DFT results

r2SCAN+D3(BJ) gives monoclinic Au4Sn2Bi3 (010) (C2/m) (8.4-Å-thick slab) (remark: doubtful: it includes the strain energy of another functional's geometry) a surface energy per unit area of 0.7 J/m^2. r2SCAN predicts that hexagonal ScPdGa (11-20) (P-6m2) (10.9-Å-thick slab) has a surface energy per unit area of 1.6 J/m^2. GAM predicts that cubic Cs2ScAgF6 (110) (Fm-3m) (12.6-Å-thick slab) (remark: doubtful: it includes the strain energy of another functional's geometry) has a surface energy per unit area of 0.3 J/m^2. r2SCAN predicts that stannite CFTS (100) (10.8-Å-thick slab) (remark: not the ground state) has a surface energy per unit area of 0.8 J/m^2. BEEF-vdW predicts that tetragonal CeOs2Si2 (100) (I4/mmm) (4.2-Å-thick slab) has a surface energy per unit area of 2.2 J/m^2. SevenNet-0 (machine-learned potential) gives tetragonal Rh4Co (110) (I4/m) (8.3-Å-thick slab) a surface energy per unit area of 2.1 J/m^2. PBEsol predicts that the (010) surface of Ta5Mo3 (C2/m) (4.8 Å film) has a surface energy per unit area of 3.3 J/m^2. HSE06 gives the (11-20) surface of RhCoNiAl3 (P3m1) (8.2 Å film) (remark: doubtful: it includes the strain energy of another functional's geometry) a surface energy per unit area of 2.0 J/m^2. r2SCAN predicts that tetragonal Co8Au (001) (I4/mmm) (5.3-Å-thick slab) has a surface energy per unit area of 2.2 J/m^2. PET-OMat-S (machine-learned potential) predicts that a (11-20) slab of rhombohedral zirconium(IV) nitride (Zr3N4) (R-3m) (8.5-Å-thick slab) has a surface energy per unit area of 1.8 J/m^2. r2SCAN+rVV10 predicts that tetragonal MgNiP (100) (P4/nmm) (7.5-Å-thick slab) has a surface energy per unit area of 1.3 J/m^2. PET-OMat-S+D3(BJ) (machine-learned potential) predicts that orthorhombic Cd4HgS4Te (100) (Imm2) (6.4-Å-thick slab) has a surface energy per unit area of 0.5 J/m^2. PBEsol predicts that the (10-10) surface of InBiO2 (P63/mmc) (11.6 Å film) (remark: doubtful) has a surface energy per unit area of 0.6 J/m^2. r2SCAN+SOC gives cubic PtZnIn (110) (F-43m) (6.5-Å-thick slab) (remark: doubtful: it includes the strain energy of another functional's geometry) a surface energy per unit area of 1.0 J/m^2. PET-MAD-S 1.6 (machine-learned potential) predicts that the (100) surface of Al5P2As3 (C2) (4.4 Å film) has a surface energy per unit area of 1.6 J/m^2. HSE06 predicts that the (010) surface of La3In2 (Immm) (7.4 Å film) (remark: doubtful: it includes the strain energy of another functional's geometry) has a surface energy per unit area of 1.0 J/m^2. PET-OMat-S (machine-learned potential) predicts that the (110) surface of TaNi4Al5 (P4/mmm) (4.0 Å film) has a surface energy per unit area of 1.7 J/m^2. PBEsol gives scheelite-type lithium scandium tetrafluoride (001) (7.5-Å-thick slab) a surface energy per unit area of 0.4 J/m^2. HSE06 predicts that hexagonal tantalum disilicide (11-20) (7.9-Å-thick slab) (remark: doubtful: it includes the strain energy of another functional's geometry) has a surface energy per unit area of 2.5 J/m^2. MACE-MPA-0 (machine-learned potential) predicts that a (10-10) slab of hexagonal magnesium germanide (Mg2Ge) (P-62m) (12.3-Å-thick slab) has a surface energy per unit area of 0.7 J/m^2. HSE06 predicts that orthorhombic TiPdSi (110) (Pnma) (9.7-Å-thick slab) (remark: doubtful: it includes the strain energy of another functional's geometry) has a surface energy per unit area of 2.3 J/m^2. PET-OMAD-S (machine-learned potential) gives hexagonal SrGaSi (11-20) (P-6m2) (22.9-Å-thick slab) a surface energy per unit area of 0.8 J/m^2. r2SCAN gives trigonal BeCdHgS3 (11-20) (P3m1) (3.9-Å-thick slab) a surface energy per unit area of 0.2 J/m^2. MS1 predicts that the (010) surface of Ni2CuAl4 (Amm2) (6.9 Å film) (remark: doubtful: it includes the strain energy of another functional's geometry) has a surface energy per unit area of 2.0 J/m^2. HSE06 predicts that the (001) surface of Y2C (Fd-3m) (5.1 Å film) (remark: doubtful: it includes the strain energy of another functional's geometry) has a surface energy per unit area of 0.9 J/m^2. r2SCAN predicts that orthorhombic NaCuZrTe3 (100) (Pnma) (7.4-Å-thick slab) has a surface energy per unit area of 0.2 J/m^2. MACE-MPA-0 (machine-learned potential) gives trigonal HfNiAuAl (10-10) (P-3m1) (7.3-Å-thick slab) a surface energy per unit area of 1.9 J/m^2. SevenNet-l3i5 (machine-learned potential) gives orthorhombic Hf2ZrO (110) (Pnna) (9.4-Å-thick slab) a surface energy per unit area of 1.0 J/m^2. r2SCAN+SOC predicts that monoclinic Pt4CuGa (100) (C2/m) (16.5-Å-thick slab) (remark: doubtful: it includes the strain energy of another functional's geometry) has a surface energy per unit area of 1.8 J/m^2. r2SCAN predicts that trigonal MgSc2Pd3 (10-10) (P-3m1) (11.9-Å-thick slab) has a surface energy per unit area of 1.4 J/m^2. PBEsol+SOC gives tetragonal TaTi2O6 (001) (P42/mnm) (8.9-Å-thick slab) (remark: doubtful: it includes the strain energy of another functional's geometry) a surface energy per unit area of 1.2 J/m^2. HSE06 gives the (110) surface of MnCo4Ga5 (P4/mmm) (7.9 Å film) (remark: doubtful: it includes the strain energy of another functional's geometry) a surface energy per unit area of 0.9 J/m^2.